Calculated properties

Calculations on the aqueous cleavage of the Si-O bond of Si(OPO(OH)2)(OSiH3)2-OSiH3 (a cluster model of SiO2) by HF2⁻ (3 further explicit waters, etchant at 1 mol/L, associative path) with ωB97M-V/SMD//B3LYP-D4 (remark: this method missed its lab check) yield a reactant complex (RC) electronic energy relative to infinitely separated reactants of -82.9 kJ mol⁻¹, a TS1 electronic energy relative to infinitely separated reactants (Si-F bond forming, H transferring) of -62.8 kJ mol⁻¹, an electronic energy ΔE of the first intermediate (an adduct) with the separated reactants as zero of -88.1 kJ mol⁻¹, an electronic energy of TS2 (2 H transfers) relative to the separated reactants of -66.3 kJ mol⁻¹, an electronic energy of the addition intermediate Int2 relative to the separated-reactant asymptote of -71.4 kJ mol⁻¹ and an electronic energy of TS3 (Si-O bond cleavage) relative to the separated reactants of -71.4 kJ mol⁻¹.